First-principles data

compound & method & remark & result \\
\hline
amorphous GeS (atomic ratio Ge:S = 16:84) & r2SCAN+rVV10 & a learned potential made the glass; this method failed its lab check; its conductivities tend to be low & κ at 300 K in the Allen-Feldman model 0.160 W/(m·K); thermal diffusivity α at 300 K 0.122 mm²/s \\
amorphous Si23Te51Se26 & r2SCAN+rVV10 & a learned potential made the glass; this method failed its lab check; its conductivities tend to be low & κ$_{AF}$ at 600 K 0.117 W/(m·K) \\